According to r²SCAN+rVV10 shifted to the HSE06 gap, Ag3 S1 Se3 V1 [R3m] has a refractive index at 589 nm (across c) of 3.26 and a refractive index at 589 nm (along c) of 3.25. According to r²SCAN, Eu1 H5 La1 [I4_1md] has a plasma frequency of 1.06 eV, a rms Fermi velocity of 1.19 ×10⁵ m/s, a resistivity times mean free path of 82.0 ×10⁻¹⁶ Ω m², a lowest plasma frequency of 0.97 eV, a highest plasma frequency of 1.11 eV and a resistivity times mean free path along best axis of 76.6 ×10⁻¹⁶ Ω m².